rhombohedral VTi3Te8 in R-3m, #166, atomically thin sheet, 1 layer by r²SCAN (remark: doubtful: it includes the strain energy of another functional's geometry) => ΔEf -0.71 eV per atom
orthorhombic BiLa2SbO4Te2 in Amm2, #38 by HSE06 => ΔEf -2.02 eV per atom
hexagonal Sn2In3RhSr3 in P-62m, #189 by HSE06 (remark: doubtful: it includes the strain energy of another functional's geometry) => ΔEf -0.57 eV per atom
orthorhombic Au4Y3Si4 in Immm, #71 by AM05 => ΔEf -0.79 eV per atom
tetragonal VTlCs2Se4 in I-42m, #121 by r²SCAN+D3(BJ) => ΔEf -1.06 eV per atom
trigonal Lu2CAt2 in P-3m1, #164 by r²SCAN+D3(BJ) => ΔEf -1.14 eV per atom
hexagonal GaPdLa in P-6m2, #187 by LDA => ΔEf -0.81 eV per atom
Ba3Au3Ag2 in Cmcm by SG4 (remark: doubtful: it includes the strain energy of another functional's geometry) => ΔEf -0.46 eV per atom
tetragonal Al3Mn in P42/mnm, #136 by HSE06 (remark: doubtful: it includes the strain energy of another functional's geometry) => ΔEf 0.12 eV per atom [lab value: Al3Mn (phase not stated): formation enthalpy -15.3 kcal/mol (298 K)]
tetragonal AgMg2BaSi in I4mm, #107 by LDA (remark: doubtful: it includes the strain energy of another functional's geometry) => ΔEf -0.31 eV per atom
ScTiIrNi in F-43m by r²SCAN+rVV10 => ΔEf -0.72 eV per atom
Li2AgMnCl6 in P1 by r²SCAN => ΔEf -1.49 eV per atom
Lu2Sc2Cu4O4Se3S in I4mm by PBEsol => ΔEf -1.92 eV per atom
SrV2O6 in C2/c by PBEsol => ΔEf -2.66 eV per atom
monoclinic Fr5Br2I3 in C2/m, #12 by r²SCAN => ΔEf -1.91 eV per atom
monoclinic Ta3GeSi5 in C2, #5 by r²SCAN => ΔEf -0.39 eV per atom
cubic La4As3N in Pm-3m, #221 by r²SCAN => ΔEf -1.54 eV per atom
rhombohedral Nb2Pb3O8 in R-3m, #166 by PBEsol => ΔEf -1.98 eV per atom
monoclinic MoW3Ge2Si6 in C2/m, #12 by HSE06 => ΔEf -0.29 eV per atom
rhombohedral Cu4Pd3 in R-3, #148 by SevenNet-0 (machine-learned potential) => ΔEf -0.11 eV per atom
monoclinic Mo3W2S10 in Cm, #8, atomically thin sheet, 1 layer by r²SCAN+rVV10 => ΔEf -0.97 eV per atom
tetragonal AlCd2AgTe4 in I-42m, #121 by MS2 (remark: doubtful: it includes the strain energy of another functional's geometry) => ΔEf -0.37 eV per atom
Cs2HOCl in P21/m by WC (remark: doubtful: it includes the strain energy of another functional's geometry) => ΔEf -1.60 eV per atom
orthorhombic Zr3HfN2 in Amm2, #38 by r²SCAN => ΔEf -1.38 eV per atom